Simulation summary

## TiCoAuGa (I-4m2), under 4 GPa pressure
GGA-PBEsol results
net magnetization: 0.2 μB per atom

## InSc3O6 (R-3)
r²SCAN results
theoretical energy band gap: 4.8 eV

## AgAuZnGeSe4 (I-4)
MS0 results
E_form: -0.2 eV atom⁻¹

## Cd3Zn3SeTe5 (P3m1), +2% uniaxial strain along [0001]
Stillinger-Weber (force field) results
cell volume per atom: 30 Å^3/atom

## ScAg2GaS4 (I-4)
GGA-PBEsol results
θ_D^el: 211.4 K

## ZrMo2N3 (P4/mmm)
r²SCAN results
cell volume per atom: 11 Å^3/atom

## Ca2Li3 (P-3m1)
DFT-LDA results
remark: doubtful: it includes the strain energy of another functional's geometry
E_form: 0.1 eV atom⁻¹

## La2CdSi (Pmmm)
HSE results
lowest zone-center optical phonon frequency (negative if imaginary): 60.75 cm⁻¹

## Zn3Si (Cmmm)
BEEF-vdW results
bulk modulus K: 67 GPa

## Cd2MnCl6 (P-31m)
DSH results
theoretical energy band gap: 6.1 eV

## NaIn2GaI4 (P2/m), +1.5% uniaxial deformation along [001]
HSE results
theoretical E_g (direct): 1.909 eV

## L12 CrPd3, -1.5% uniaxial deformation along [001]
DFT-LDA results
net magnetization: 0.0 μB per atom

## ordered Cs0.5Rb0.5LaO2 (P-6m2)
revM11 results
theoretical E_g (direct): 9.714 eV

## BaSrAu2P2 (P-3m1)
vdW-DF2 results
cell volume per atom: 27 Å^3/atom

## Ti2SnS6 (P-3m1)
LAK results
harmonic average of the effective mass of holes over crystal directions: 0.909 m0

## Cd5ZnO6 (P-4m2)
r²SCAN results
max. Γ phonon freq. (computed cell): 584.6 cm⁻¹

## YCuAl5 (P4/mmm)
GGA-PBEsol results
remark: without LO-TO splitting
ω_max(Γ): 337 cm⁻¹

## WNbCSn (P-6m2)
r²SCAN results
calculated density: 11.03 g cm⁻³
average nearest-neighbor distance ⟨d_NN⟩: 2.352 Å
a: 3.231 Å
lattice constant c: 13.57 Å
W-site bond length averaged over the 3 nearest neighbours: 2.118 Å

## Ti2VC2 (R-3m)
PET-OMat-S (machine-learned potential) results
elastic stiffness constant C44: 71.11 GPa
VRH Poisson's ratio: 0.272
isotropic aggregate V_P: 8.104 km/s
shear sound speed (polycrystalline): 4.533 km/s
θ_D^el: 665.9 K

## Zr3S3SeTe2 (Cm), (001)-plane biaxial strain: -3%
rVV10 results
energy relative to the unstrained structure: 20.19 meV/atom
average of the two in-plane principal stresses (tension taken as positive): -4.003 GPa

## Ba2YAg5S6 (C2/m), (010)-plane biaxial strain: +1%
PET-MAD-S 1.6 (machine-learned potential) results
energy relative to the unstrained structure: 1.502 meV/atom
average of the two in-plane principal stresses (tension taken as positive): 1.014 GPa

## Ga3Sn (Pm-3m)
HSE results
cell volume per atom: 21 Å^3/atom

## K2AuCuS2 (C2/m), at the lattice parameters of K2AuCuSe2
GGA-PBEsol results
remark: without LO-TO splitting
ω_max(Γ): 391 cm⁻¹

## MoAl5 (Amm2)
WC results
density of electronic states g(E) within roughly 0.2 eV on either side of the Fermi level: 0.464 states/eV per atom